Calculated properties

formula	symmetry	method	ΔH_f [eV per atom]
Ga2Ag2Ca	P4/nmm	r²SCAN	-0.28
RhMnCuO6	P-31c	r²SCAN	-1.03